DFT results

Q: What does revPBE give for orthorhombic vanadium pentasulfide in Pmmn, No. 59 (at 1.5 GPa) (remark: doubtful: it includes the strain energy of another functional's geometry)?
A: The H − H(Cmmm) is -107.7 meV atom⁻¹.